Computed values

At the DFT-r2SCAN level, an O atom (bonded to 3 In and 1 Zn; 3.47 Å from the defect) at an O vacancy with one H 3.2 Å away (charge -1; as H on metal; the missing O was bonded to 1 In, 1 Ga and 2 Zn; the metals nearest to the vacant site are Ga at 1.5 Å, In at 1.9 Å, Zn at 2.2 Å, In at 3.0 Å and In at 3.6 Å) in amorphous InGaZnO_x (In/Ga/Zn molar ratio 2/1/2) (remark: such values missed their lab check; a learned potential made the glass; metals trap two of the electrons, and in HSE06 such forms are almost never as stable as charge +1) shows a ¹⁷O QCC (C_Q) of -2.06 MHz and an EFG tensor asymmetry of 0.31.

At the HSE06 on r²SCAN geometries level, an O atom (bonded to 4 Zn; 3.43 Å from the defect) at an O vacancy (charge +2; the missing O was bonded to 4 Zn; nearest metals Zn at 1.9 Å, Zn at 2.0 Å, Zn at 2.2 Å, Zn at 2.5 Å and Zn at 3.4 Å) in amorphous InGaZnO_x (In/Ga/Zn molar ratio 1/1/4) (remark: such values missed their lab check; a learned potential made the glass; includes a lasting rearrangement of the glass; the sign means little, as η is near 1) shows a ¹⁷O QCC (C_Q) of -2.22 MHz.

At the LAK on r²SCAN geometries level, an O atom (bonded to 2 Ga and 1 Zn at 1.86 to 2.01 Å) in amorphous gallium zinc oxide with an atomic Ga:Zn ratio of 5:1 (melt-quench model no. 5, without defects) (remark: such values missed their lab check; a learned potential made the glass) shows a ¹⁷O QCC (C_Q) of 5.12 MHz.

According to LAK on r²SCAN geometries, an O atom (bonded to 1 In and 2 Ga; 3.59 Å from the defect) at interstitial H (charge -1; as a hydroxyl; nearest metals Zn at 2.4 Å, Ga at 2.4 Å, Ga at 2.5 Å, Ga at 2.7 Å and In at 2.9 Å) in amorphous InGaZnO_x (In/Ga/Zn molar ratio 3/2/1) (remark: such values missed their lab check; a learned potential made the glass; metals trap two of the electrons, and in HSE06 such forms are almost never as stable as charge +1; includes a lasting rearrangement of the glass) has a ¹⁷O QCC (C_Q) of 5.19 MHz.

According to LAK on r²SCAN geometries, an O atom (bonded to 3 Ga at 1.91 to 1.95 Å) in amorphous In-Ga oxide (In:Ga = 1:5) (defect-free, quenched sample 8) (remark: such values missed their lab check; a learned potential made the glass) has a ¹⁷O QCC (C_Q) of 5.64 MHz.

At the DFT-r2SCAN level, an O atom (bonded to 3 In; to 3 In and 1 Zn without the defect; 2.58 Å from the defect) at an O vacancy holding one H (charge +1; as H on metal; the missing O was bonded to 3 In; nearest metals In at 2.1 Å, In at 2.2 Å, In at 2.9 Å, In at 3.7 Å and In at 3.7 Å) in amorphous InGaZnO_x (In/Ga/Zn molar ratio 4/1/1) (remark: such values missed their lab check; a learned potential made the glass) shows a ¹⁷O QCC (C_Q) of 4.88 MHz and an EFG tensor asymmetry of 0.26.

According to DFT-r2SCAN, an O atom (bonded to 2 In and 1 Ga; 3.51 Å from the defect) at interstitial H (charge -1; as a hydroxyl; nearest metals Ga at 2.4 Å, In at 2.5 Å, In at 2.7 Å, In at 2.7 Å and In at 2.8 Å) in amorphous indium gallium oxide with an atomic In:Ga ratio of 2:1 (remark: such values missed their lab check; a learned potential made the glass; metals trap two of the electrons, and in HSE06 such forms are almost never as stable as charge +1) has a ¹⁷O QCC (C_Q) of 2.64 MHz and an EFG tensor asymmetry of 0.39.

At the LAK on r²SCAN geometries level, an O atom (bonded to 1 In, 2 Ga and 1 Zn at 1.92 to 2.28 Å) in amorphous InGaZnO_x (In/Ga/Zn molar ratio 2/3/1) (melt-quench model no. 6, without defects) (remark: such values missed their lab check; a learned potential made the glass) shows a ¹⁷O QCC (C_Q) of 2.61 MHz.

According to HSE06 on r²SCAN geometries, an O atom (bonded to 2 In and 1 Zn; 2.70 Å from the defect) at an O vacancy holding two H (charge 0; as two H on metals; the missing O was bonded to 2 In and 2 Zn; nearest metals Zn at 2.0 Å, In at 2.1 Å, Zn at 2.5 Å, In at 2.7 Å and In at 3.4 Å) in amorphous indium zinc oxide with an atomic In:Zn ratio of 1:1 (remark: such values missed their lab check; a learned potential made the glass; the structure isn't a minimum in HSE06) has a ¹⁷O QCC (C_Q) of 4.12 MHz.

At the DFT-r2SCAN level, an O atom (bonded to 1 Ga and 2 Zn; 2.58 Å from the defect) at an O vacancy holding two H (charge 0; as two H on metals; the missing O was bonded to 3 Ga; nearest metals Ga at 1.8 Å, Ga at 2.1 Å, Ga at 2.2 Å, Zn at 3.4 Å and Ga at 3.5 Å) in amorphous gallium zinc oxide with an atomic Ga:Zn ratio of 2:1 (remark: such values missed their lab check; a learned potential made the glass) shows a ¹⁷O QCC (C_Q) of 5.50 MHz and an EFG tensor asymmetry of 0.45.

At the DFT-r2SCAN level, an O atom (bonded to 1 In and 2 Ga; 3.00 Å from the defect) at interstitial H (charge -1; as H on metal; nearest metals Ga at 1.6 Å, Ga at 2.2 Å, Ga at 2.6 Å, In at 2.8 Å and Ga at 3.1 Å) in amorphous indium gallium oxide with an atomic In:Ga ratio of 1:2 (remark: such values missed their lab check; a learned potential made the glass; usually not the lowest form at this charge) shows a ¹⁷O QCC (C_Q) of 5.35 MHz and an EFG tensor asymmetry of 0.75.

At the r²SCAN with semicore states level, an O atom (bonded to 4 In and 1 Zn at 2.14 to 2.51 Å) in amorphous In-Ga-Zn oxide (In:Ga:Zn = 5:1:3) (defect-free, quenched sample 6) (remark: such values missed their lab check; a learned potential made the glass) shows a ¹⁷O QCC (C_Q) of 3.16 MHz.

At the LAK on r²SCAN geometries level, an O atom (bonded to 1 Ga and 2 Zn; 2.69 Å from the defect) at an O vacancy holding one H (charge -1; as H on metal; the missing O was bonded to 2 Ga and 1 Zn; nearest metals Ga at 1.4 Å, Ga at 2.0 Å, Zn at 2.0 Å, Ga at 3.3 Å and Ga at 3.5 Å) in amorphous gallium zinc oxide with an atomic Ga:Zn ratio of 1:1 (remark: such values missed their lab check; a learned potential made the glass; metals trap two of the electrons; includes a lasting rearrangement of the glass) shows a ¹⁷O QCC (C_Q) of 4.44 MHz.

At the r²SCAN with semicore states level, an O atom (bonded to 2 In and 2 Zn at 1.93 to 2.23 Å) (the lower in coupling of 2 such) in amorphous indium zinc oxide with an atomic In:Zn ratio of 1:2 (melt-quench model no. 7, without defects) (remark: such values missed their lab check; a learned potential made the glass) shows a ¹⁷O QCC (C_Q) of -2.80 MHz.

At the LAK on r²SCAN geometries level, an O atom (bonded to 1 In and 3 Zn; 3.21 Å from the defect) at an O vacancy (charge 0; the missing O was bonded to 1 In and 3 Zn; nearest metals In at 1.4 Å, Zn at 1.9 Å, Zn at 2.0 Å, Zn at 2.2 Å and Zn at 3.2 Å) in amorphous InGaZnO_x (In/Ga/Zn molar ratio 2/1/3) (remark: such values missed their lab check; a learned potential made the glass) shows a ¹⁷O QCC (C_Q) of 2.52 MHz.

At the DFT-r2SCAN level, an O atom (neighbours In at 2.11 Å (which has 5 O), In at 2.13 Å (5 O), In at 2.14 Å (5 O), Zn at 2.29 Å (3 O); 3.41 Å from the defect) at an O vacancy holding one H (charge -1; as H on metal; the missing O was bonded to 4 In; nearest metals In at 1.7 Å, In at 2.4 Å, In at 2.5 Å, In at 2.5 Å and Zn at 2.8 Å) in amorphous In-Zn oxide (In:Zn = 2:1) (remark: such values missed their lab check; a learned potential made the glass; it may ionize in a larger cell; metals trap two of the electrons, and in HSE06 such forms are almost never as stable as charge +1; includes a lasting rearrangement of the glass) shows a ¹⁷O QCC (C_Q) of 3.42 MHz and an EFG tensor asymmetry of 0.67.

At the HSE06 on r²SCAN geometries level, an O atom (bonded to 3 In and 1 Ga; 3.11 Å from the defect) at interstitial H (charge -1; as a hydroxyl; nearest metals In at 2.5 Å, In at 2.6 Å, In at 2.7 Å, In at 2.7 Å and In at 3.0 Å) in amorphous In-Ga-Zn oxide (In:Ga:Zn = 10:1:1) (remark: such values missed their lab check; a learned potential made the glass; it may ionize in a larger cell; metals trap two of the electrons, and in HSE06 such forms are almost never as stable as charge +1; includes a lasting rearrangement of the glass) shows a ¹⁷O QCC (C_Q) of -2.44 MHz.

According to HSE06 on r²SCAN geometries, an O atom (bonded to 2 In and 2 Zn; 2.77 Å from the defect) at interstitial H (charge +1; as a hydroxyl; nearest metals In at 2.5 Å, In at 2.6 Å, In at 2.7 Å, Ga at 2.7 Å and Zn at 3.0 Å) in amorphous In-Ga-Zn oxide (In:Ga:Zn = 5:1:6) (remark: such values missed their lab check; a learned potential made the glass; the sign means little, as η is near 1) has a ¹⁷O QCC (C_Q) of -2.27 MHz.

At the LAK on r²SCAN geometries level, an O atom (bonded to 4 In at 2.09 to 2.26 Å) in amorphous indium gallium oxide with an atomic In:Ga ratio of 3:1 (melt-quench model no. 5, without defects) (remark: such values missed their lab check; a learned potential made the glass) shows a ¹⁷O QCC (C_Q) of -1.71 MHz.

At the HSE06 on r²SCAN geometries level, an O atom (bonded to 3 In; 3.51 Å from the defect) at an O vacancy holding one H (charge -1; as H on metal; the missing O was bonded to 3 In; nearest metals In at 1.9 Å, In at 2.0 Å, In at 3.4 Å, In at 3.5 Å and Zn at 3.5 Å) in amorphous indium zinc oxide with an atomic In:Zn ratio of 5:1 (remark: such values missed their lab check; a learned potential made the glass; it may ionize in a larger cell; metals trap two of the electrons, and in HSE06 such forms are almost never as stable as charge +1) shows a ¹⁷O QCC (C_Q) of 3.22 MHz.

According to HSE06 on r²SCAN geometries, an O atom (bonded to 2 In, 1 Ga and 1 Zn; to 1 In, 1 Ga and 1 Zn without the defect; 2.58 Å from the defect) at an O vacancy with two H 2.2 and 4.7 Å away (charge +2; as one H on metal and a hydroxyl; the missing O was bonded to 2 In, 1 Ga and 1 Zn; the metals nearest to the vacant site are Zn at 2.0 Å, Ga at 2.1 Å, In at 2.5 Å, In at 2.9 Å and Ga at 3.2 Å) in amorphous InGaZnO_x (In/Ga/Zn molar ratio 1/2/1) (remark: such values missed their lab check; a learned potential made the glass) has a ¹⁷O QCC (C_Q) of 1.73 MHz.

At the LAK on r²SCAN geometries level, an O atom (bonded to 1 In, 1 Ga and 1 Zn at 1.82 to 2.12 Å) in amorphous InGaZnO_x (In/Ga/Zn molar ratio 1/1/2) (melt-quench model no. 7, without defects) (remark: such values missed their lab check; a learned potential made the glass) shows a ¹⁷O QCC (C_Q) of 4.91 MHz.

According to DFT-r2SCAN, an O atom (bonded to 4 Zn; 2.92 Å from the defect) at an O vacancy holding two H (charge +2; as one H on metal and a hydroxyl; the missing O was bonded to 4 Zn; nearest metals Zn at 1.9 Å, Zn at 1.9 Å, Zn at 2.3 Å, Zn at 2.9 Å and Zn at 3.1 Å) in amorphous gallium zinc oxide with an atomic Ga:Zn ratio of 1:5 (remark: such values missed their lab check; a learned potential made the glass) has a ¹⁷O QCC (C_Q) of -2.10 MHz and an EFG tensor asymmetry of 0.30.

At the LAK on r²SCAN geometries level, an O atom (bonded to 1 In and 2 Zn; to 2 In and 2 Zn without the defect; 3.48 Å from the defect) at interstitial H (charge -1; as a hydroxyl; nearest metals Zn at 2.6 Å, Zn at 2.7 Å, Ga at 2.7 Å, In at 2.8 Å and Ga at 2.9 Å) in amorphous In-Ga-Zn oxide (In:Ga:Zn = 1:3:2) (remark: such values missed their lab check; a learned potential made the glass; metals trap two of the electrons, and in HSE06 such forms are almost never as stable as charge +1; the sign means little, as η is near 1) shows a ¹⁷O QCC (C_Q) of 1.82 MHz.